According to r²SCAN+rVV10, NiSi(001) grown on ZrGeO4(001) has a shortest interatomic distance across the interface of 1.62 Å and a potential step due to the interface dipole of 0.773 eV.
At the r²SCAN+rVV10 level, tetragonal YSi2(001) grown on Ag2O(110) shows a shortest interatomic distance across the interface of 1.65 Å and a potential step due to the interface dipole of -0.0799 eV.
At the r²SCAN+rVV10 level, TaC(100) grown on CuAlTe2(001) shows a shortest interatomic distance across the interface of 3.02 Å and a potential step due to the interface dipole of -1.17 eV.
According to r²SCAN+rVV10, YPt2(100) grown on MgSiAs2(101) has a shortest interatomic distance across the interface of 2.43 Å and a potential step due to the interface dipole of -0.0896 eV.
At the r²SCAN+rVV10 level, CrB(010) grown on SiGe(110) shows a shortest interatomic distance across the interface of 2.16 Å and a potential step due to the interface dipole of -0.517 eV.
At the r²SCAN+rVV10 level, Sc2Te3(001) grown on Cu2O(110) shows a shortest interatomic distance across the interface of 2.00 Å.
According to r²SCAN+rVV10, P63/mmc AuSn(10-10) on P42/ncm AuI(001) has a shortest interatomic distance across the interface of 3.51 Å and a potential step due to the interface dipole of 0.214 eV.
At the r²SCAN+rVV10 level, PrAlO3(01-12) grown on Sr2Sn(100) shows a shortest interatomic distance across the interface of 2.49 Å.